Formula; Symmetry; Method; Remark; Formation enthalpy [eV per atom]
YScCu; P4/nmm; PET-OMAD-S (machine-learned potential); -; -0.2
Zr2Fe2Cu; C2/c; r2SCAN+rVV10; -; 0.1
Ir2ZnAl; Fm-3m, no. 225; r2SCAN-L; doubtful: it includes the strain energy of another functional's geometry; -0.6
ZrNi2Si2; I4/mmm, no. 139; SevenNet-l3i5 (machine-learned potential); -; -0.8